Calculated properties

Task: estimate the r2SCAN+rVV10 result for the reaction W(CO)6 → W(CO)5* + CO* (dissociative adsorption) on adsorbate-free Ir(111) (1.02 nm² slab cell) (remark: other bonds change too).
Answer: Bader charge on the reacting W atom in the transition state 1.55 e and Bader charge on the reacting C atom in the transition state 0.82 e

Q: What does r2SCAN+rVV10 give for the etch step CH3F(g) → CH3 (on 3 W) + F (on 1 W) (CH3F breaking its C-F bond) on bare W(110) (1.13 nm² cell)?
A: The Bader charge on the reacting W atom in the transition state is 0.36 e, the Bader charge on the reacting C atom in the transition state is 0.10 e and the Bader charge on the reacting F atom in the transition state is -0.65 e.